Computed values

crystal; space group; functional; result
ZrSiAs; P4/nmm; DFT-r2SCAN; "main component Vzz of the EFG tensor at As 7.55 ×10²¹ V/m²; η of the EFG at As 0.00; magnitude of the As quadrupole coupling constant 56.8 MHz; max. NQR freq. (As) 28.4 MHz"
ordered Na0.5Li0.5PdF3; No. 146; DFT-r2SCAN; "main component Vzz of the EFG tensor at Na 0.55 ×10²¹ V/m²; η of the EFG at Na 0.00; magnitude of the Na quadrupole coupling constant 1.37 MHz; max. NQR freq. (Na) 0.686 MHz; main component Vzz of the EFG tensor at Li 0.05 ×10²¹ V/m²; η of the EFG at Li 0.00"
Ba3SiO; No. 221; r2SCAN+rVV10; "main component Vzz of the EFG tensor at Ba -14.3 ×10²¹ V/m²; η of the EFG at Ba 0.00; magnitude of the Ba quadrupole coupling constant 81.8 MHz; max. NQR freq. (Ba) 40.9 MHz; main component Vzz of the EFG tensor at Si 0.00 ×10²¹ V/m²; main component Vzz of the EFG tensor at O 0.00 ×10²¹ V/m²"
ScRuAl; No. 62; DFT-r2SCAN; "main component Vzz of the EFG tensor at Sc 1.58 ×10²¹ V/m²; η of the EFG at Sc 0.15; magnitude of the Sc quadrupole coupling constant 8.41 MHz; max. NQR freq. (Sc) 1.80 MHz; main component Vzz of the EFG tensor at Ru -6.29 ×10²¹ V/m²; η of the EFG at Ru 0.29"
K4Pu3TiSe8; R-3m; r2SCAN+rVV10; "main component Vzz of the EFG tensor at Ti -7.50 ×10²¹ V/m²; η of the EFG at Ti 0.00; magnitude of the Ti quadrupole coupling constant 44.8 MHz; max. NQR freq. (Ti) 9.60 MHz"
Cs2K5O2Br3; No. 139; r2SCAN+rVV10; "main component Vzz of the EFG tensor at Cs -11.9 ×10²¹ V/m²; η of the EFG at Cs 0.00; magnitude of the Cs quadrupole coupling constant 0.986 MHz; max. NQR freq. (Cs) 0.211 MHz; main component Vzz of the EFG tensor at O -0.46 ×10²¹ V/m²; η of the EFG at O 0.00"
LuAuAl; No. 189; DFT-r2SCAN; "main component Vzz of the EFG tensor at Lu -9.95 ×10²¹ V/m²; η of the EFG at Lu 0.89; magnitude of the Lu quadrupole coupling constant 839 MHz; max. NQR freq. (Lu) 165 MHz; main component Vzz of the EFG tensor at Al 0.74 ×10²¹ V/m²; η of the EFG at Al 0.16"
Ce2OBr3; No. 12; r2SCAN+rVV10; "main component Vzz of the EFG tensor at O 0.35 ×10²¹ V/m²; η of the EFG at O 0.60; magnitude of the O quadrupole coupling constant 0.217 MHz; max. NQR freq. (O) 0.061 MHz"
Ca2CuO2Br2; No. 139; r2SCAN+U+rVV10; "main component Vzz of the EFG tensor at Ca 0.74 ×10²¹ V/m²; η of the EFG at Ca 0.00; magnitude of the Ca quadrupole coupling constant 0.734 MHz; max. NQR freq. (Ca) 0.157 MHz; main component Vzz of the EFG tensor at Cu -8.98 ×10²¹ V/m²; η of the EFG at Cu 0.00"
V2RuN; No. 160; DFT-r2SCAN; "main component Vzz of the EFG tensor at Ru -5.40 ×10²¹ V/m²; η of the EFG at Ru 0.00; magnitude of the Ru quadrupole coupling constant 60.0 MHz; max. NQR freq. (Ru) 18.0 MHz; main component Vzz of the EFG tensor at N 0.46 ×10²¹ V/m²; η of the EFG at N 0.00"
Na3SeF; No. 221; DFT-r2SCAN; "main component Vzz of the EFG tensor at Na -1.11 ×10²¹ V/m²; η of the EFG at Na 0.00; magnitude of the Na quadrupole coupling constant 2.79 MHz; max. NQR freq. (Na) 1.39 MHz; main component Vzz of the EFG tensor at Se 0.00 ×10²¹ V/m²; main component Vzz of the EFG tensor at F 0.00 ×10²¹ V/m²"
C10H7NO2; No. 2; r2SCAN+rVV10; "main component Vzz of the EFG tensor at N -9.64 ×10²¹ V/m²; η of the EFG at N 0.44; magnitude of the N quadrupole coupling constant 4.76 MHz; max. NQR freq. (N) 4.10 MHz"
GdYS2F2; No. 99; DFT-r2SCAN; "main component Vzz of the EFG tensor at Gd 3.40 ×10²¹ V/m²; η of the EFG at Gd 0.01; magnitude of the Gd quadrupole coupling constant 104 MHz; max. NQR freq. (Gd) 52.2 MHz; main component Vzz of the EFG tensor at Y 2.24 ×10²¹ V/m²; η of the EFG at Y 0.00"
BaMg2Al; No. 63; DFT-r2SCAN; "main component Vzz of the EFG tensor at Ba 10.3 ×10²¹ V/m²; η of the EFG at Ba 0.56; magnitude of the Ba quadrupole coupling constant 58.9 MHz; max. NQR freq. (Ba) 30.9 MHz; main component Vzz of the EFG tensor at Mg 1.08 ×10²¹ V/m²; η of the EFG at Mg 0.10"
Sr2PdSn; Amm2; DFT-r2SCAN; "main component Vzz of the EFG tensor at Pd -11.0 ×10²¹ V/m²; η of the EFG at Pd 0.09; magnitude of the Pd quadrupole coupling constant 175 MHz; max. NQR freq. (Pd) 52.5 MHz; main component Vzz of the EFG tensor at Sn -8.26 ×10²¹ V/m²; η of the EFG at Sn 0.25"
CaAs2; No. 63; DFT-r2SCAN; "main component Vzz of the EFG tensor at Ca -0.71 ×10²¹ V/m²; η of the EFG at Ca 0.02; magnitude of the Ca quadrupole coupling constant 0.703 MHz; max. NQR freq. (Ca) 0.151 MHz"
Ti2FeCoPt2Al2; No. 115; DFT-r2SCAN; "main component Vzz of the EFG tensor at Ti 0.75 ×10²¹ V/m²; η of the EFG at Ti 0.95; magnitude of the Ti quadrupole coupling constant 4.48 MHz; max. NQR freq. (Ti) 0.868 MHz; main component Vzz of the EFG tensor at Fe -0.82 ×10²¹ V/m²; η of the EFG at Fe 0.00"
GdSb3O9; No. 11; DFT-r2SCAN; "main component Vzz of the EFG tensor at Gd 9.68 ×10²¹ V/m²; η of the EFG at Gd 0.71; magnitude of the Gd quadrupole coupling constant 297 MHz; max. NQR freq. (Gd) 161 MHz"
K2CdTl3; No. 8; DFT-r2SCAN; "main component Vzz of the EFG tensor at Cd 4.84 ×10²¹ V/m²; η of the EFG at Cd 0.01"
Y3PtGa3Sn2; No. 189; DFT-r2SCAN; "main component Vzz of the EFG tensor at Y 1.19 ×10²¹ V/m²; η of the EFG at Y 0.74; main component Vzz of the EFG tensor at Ga -6.51 ×10²¹ V/m²; η of the EFG at Ga 0.24; magnitude of the Ga quadrupole coupling constant 26.9 MHz; max. NQR freq. (Ga) 13.6 MHz"
lead manganese tungstate; No. 62; r2SCAN+U; "main component Vzz of the EFG tensor at Pb -23.0 ×10²¹ V/m²; η of the EFG at Pb 0.54; main component Vzz of the EFG tensor at Mn 3.53 ×10²¹ V/m²; η of the EFG at Mn 0.67; magnitude of the Mn quadrupole coupling constant 28.1 MHz; max. NQR freq. (Mn) 7.87 MHz"
LiCa3P2H; Pnma; DFT-r2SCAN; "main component Vzz of the EFG tensor at Li 0.22 ×10²¹ V/m²; η of the EFG at Li 0.17; magnitude of the Li quadrupole coupling constant 0.208 MHz; max. NQR freq. (Li) 0.105 MHz; main component Vzz of the EFG tensor at H 0.048 ×10²¹ V/m²; η of the EFG at H 0.75"
NiHf2S4; Fd-3m; DFT-r2SCAN; "main component Vzz of the EFG tensor at Ni 0.00 ×10²¹ V/m²; main component Vzz of the EFG tensor at Hf 3.21 ×10²¹ V/m²; η of the EFG at Hf 0.00; magnitude of the Hf quadrupole coupling constant 261 MHz; max. NQR freq. (Hf) 56.0 MHz; main component Vzz of the EFG tensor at S 2.19 ×10²¹ V/m²"
NaPrGeS4; No. 11; DFT-r2SCAN; "main component Vzz of the EFG tensor at Na -0.35 ×10²¹ V/m²; η of the EFG at Na 0.82; magnitude of the Na quadrupole coupling constant 0.881 MHz; max. NQR freq. (Na) 0.488 MHz; main component Vzz of the EFG tensor at Ge -3.15 ×10²¹ V/m²; η of the EFG at Ge 0.02"
CsNaPdAs2; No. 63; r2SCAN+rVV10; "main component Vzz of the EFG tensor at Cs -6.45 ×10²¹ V/m²; η of the EFG at Cs 0.43; magnitude of the Cs quadrupole coupling constant 0.535 MHz; max. NQR freq. (Cs) 0.112 MHz; main component Vzz of the EFG tensor at Na 0.48 ×10²¹ V/m²; η of the EFG at Na 0.98"
Y5Sn3C; No. 193; DFT-r2SCAN; "main component Vzz of the EFG tensor at Sn 15.6 ×10²¹ V/m²; η of the EFG at Sn 0.55; main component Vzz of the EFG tensor at C -1.06 ×10²¹ V/m²; η of the EFG at C 0.00"
glaserite-type K3TmV2O8; -; DFT-r2SCAN; "main component Vzz of the EFG tensor at V -2.75 ×10²¹ V/m²; η of the EFG at V 0.00; magnitude of the V quadrupole coupling constant 3.46 MHz; max. NQR freq. (V) 0.740 MHz"
PdIn6Ga2O8; No. 225; DFT-r2SCAN; "main component Vzz of the EFG tensor at O 5.49 ×10²¹ V/m²; η of the EFG at O 0.00; magnitude of the O quadrupole coupling constant 3.40 MHz; max. NQR freq. (O) 1.02 MHz"
FeCo7; No. 71; DFT-r2SCAN; "main component Vzz of the EFG tensor at Fe -1.06 ×10²¹ V/m²; η of the EFG at Fe 0.91"
K3AgMgCl6; No. 166; r2SCAN+rVV10; "main component Vzz of the EFG tensor at K -2.23 ×10²¹ V/m²; η of the EFG at K 0.60; magnitude of the K quadrupole coupling constant 3.25 MHz; max. NQR freq. (K) 1.72 MHz; main component Vzz of the EFG tensor at Ag -2.59 ×10²¹ V/m²; η of the EFG at Ag 0.00"
C12H15ClO3S; No. 5; r2SCAN+rVV10; "main component Vzz of the EFG tensor at S -18.4 ×10²¹ V/m²; η of the EFG at S 0.21; magnitude of the S quadrupole coupling constant 30.8 MHz; max. NQR freq. (S) 15.5 MHz; main component Vzz of the EFG tensor at Cl 34.9 ×10²¹ V/m²; η of the EFG at Cl 0.07"
CuCdF6; No. 148; DFT-r2SCAN; "main component Vzz of the EFG tensor at Cu -8.06 ×10²¹ V/m²; η of the EFG at Cu 0.03; magnitude of the Cu quadrupole coupling constant 42.9 MHz; max. NQR freq. (Cu) 21.4 MHz; main component Vzz of the EFG tensor at Cd -4.57 ×10²¹ V/m²; η of the EFG at Cd 0.26"